r²SCAN+rVV10 gives Ca1 Mg1 Se2 [Cmcm, no. 63] an energy above hull of 92 meV/atom, a cohesive energy of 4.17 eV/atom and a density of 3.67 g/cm³.
HSE06 predicts that F5 Ni2 [C2/m, no. 12] has a calculated band gap of 1.27 eV.
r2SCAN gives Sc4Hf3O12 [P-1] a mean Bader charge (Sc) of 2.12 e, a mean Bader charge (Hf) of 2.71 e and a mean Bader charge (O) of -1.38 e.
r2SCAN gives Hf2 Pt9 Sc1 [P4/mmm, no. 123] a shear modulus of 109 GPa, a Young's modulus of 285 GPa, a Poisson ratio of 0.30, a density of 18.7 g/cm³, a hydrostatic bulk modulus of 240 GPa and a universal anisotropy index of 0.36.